Calculated properties

RhSi2 [Fm-3m, #225]; GGA-PBEsol; lowest optical phonon at the zone centre (negative if imaginary) 277.3 cm⁻¹
Ti3Cr2C2N3 [I4mm, #107], at 4 gigapascals; r²SCAN; calculated band gap 0.00 eV
Fe2Sb3 [R-3c, #167], under biaxial strain of +1.5% in the (0001) plane; rVV10 (remark: doubtful: the run may have ended in a false, metastable or unconverged electronic or spin state); magnetocrystalline anisotropy (positive for an easy axis) 0.067 meV/atom; magnetocrystalline anisotropy per volume (positive for an easy axis) 0.524 MJ/m³
LiMnBiO [Pmma, #51]; GGA-PBEsol; formation energy -0.97 eV/atom